DFT results

[PBEsol] Fe2Co3 (R-3m) (remark: not the ground state): heat of formation = 0.07 eV atom⁻¹
[TM] InGaAl2B2As6 (Pm) (remark: doubtful: it includes the strain energy of another functional's geometry): heat of formation = -0.04 eV atom⁻¹
[r²SCAN] ZrV2B2 (I4/mmm) (remark: doubtful: it includes the strain energy of another functional's geometry): heat of formation = -0.68 eV atom⁻¹
[PBEsol] MgZnO2 (Pmma): heat of formation = -2.07 eV atom⁻¹
[TM] TaNbGe4 (C2/m) (remark: doubtful: it includes the strain energy of another functional's geometry): heat of formation = -0.42 eV atom⁻¹
[SevenNet-l3i5 (machine-learned potential)] K2PdF3Br (Amm2): heat of formation = -1.96 eV atom⁻¹
[LDA] Sc4SeS3Te2 (Cm) (remark: doubtful: it includes the strain energy of another functional's geometry): heat of formation = -1.77 eV atom⁻¹
[PBEsol] CaPtPdGa5 (Imm2): heat of formation = -0.59 eV atom⁻¹
[r²SCAN] Hf3MoRu2 (P4/mmm): heat of formation = -0.56 eV atom⁻¹
[rVV10] SnZnS2 (P63mc): heat of formation = -0.66 eV atom⁻¹
[PBEsol] Co2PtSi2 (P4/mbm): heat of formation = -0.58 eV atom⁻¹
[SevenNet-0+D3(BJ) (machine-learned potential)] Mg2PbF6 (P-31m): heat of formation = -3.14 eV atom⁻¹
[PBEsol] LaZr8 (I4/mmm): heat of formation = 0.08 eV atom⁻¹
[PBEsol] ScBiO3 (P21/c): heat of formation = -2.39 eV atom⁻¹
[rev-vdW-DF2] Sr2SnO4 (P4_2/ncm) (remark: doubtful: it includes the strain energy of another functional's geometry): heat of formation = -2.63 eV atom⁻¹
[LDA] YRu2BP (Cmcm) (remark: doubtful: it includes the strain energy of another functional's geometry): heat of formation = -0.73 eV atom⁻¹